Calculated properties

DFT (r2SCAN) predicts that LaZn4 [Cmcm, orthorhombic] has an average partial charge on lanthanum by Bader partitioning of 1.50 e and an average partial charge on zinc by Bader partitioning of -0.38 e.